According to binary-encounter-Bethe (BEB) theory on Hartree-Fock orbitals with an ωB97M-V threshold, gaseous SeO2Br2 (name: dibromodioxoselenium) (remark: not checked against measurements) has a maximum of the total ionization cross section σ_ion(E) for electron collisions of 12.0 Å² and an electron ionization (EI) cross-section peak energy of 79 eV.
According to r2SCAN, the fcc/B20 interface with Cu(111) ∥ CoSi(001) (stacking from bottom to top, 14:4 coincidence cell, strain ≤ 0.5%, close-packed rows rotated by 8° from one crystal to the next) (remark: an idealized interface) has an interface plane spacing, Cu (lower) / CoSi (upper) of 2.26 angstrom, a shortest Cu-Si distance between the lower Cu and the upper CoSi of 2.34 angstrom and a shortest Cu-Co distance between the lower Cu and the upper CoSi of 2.39 angstrom.
At the r2SCAN level, an O atom (bonded to 1 In and 2 Ga; 3.43 Å from the defect) at interstitial H (charge -1; as a hydroxyl; nearest metals Ga at 2.4 Å, Ga at 2.4 Å, In at 2.5 Å, In at 2.6 Å and Ga at 3.0 Å) in non-crystalline In-Ga oxide of metal composition In:Ga = 1:5 (remark: not checked against measurements; a learned potential made the glass; metals trap two of the electrons, and in HSE06 such forms are almost never as stable as charge +1; without the cell's charged background, about 0.2 eV higher per unit of positive charge; with the core hole its sign may differ) shows an O 1s binding energy shift without final-state effects, relative to the O average in the defect-free film of -0.18 eV and an initial-state oxygen 1s core-electron binding energy minus that of the same atom without the defect of -0.27 eV.
At the r2SCAN level, a free-standing 0.64 nm thick (001) film of titanium disilicide (No. 70) (3-atomic-layer slab with an ordered overlayer of 5.1 N atoms per nm² adsorbed on its upper surface, axes chosen so that a < b < c) shows an optimized spacing between layers 1 and 2, counted from the top surface of 2.199 angstrom and an optimized spacing between layers 2 and 3, counted from the top surface of 2.112 angstrom.